Tc$_{2}$Al in I4/mmm, -1.5% uniaxial strain along [001]
functional: PBE
density of states within about 0.2 eV of the Fermi energy: 0.546 states/eV per atom
Fermi velocity averaged over the Fermi surface: 4.371 10⁵ m/s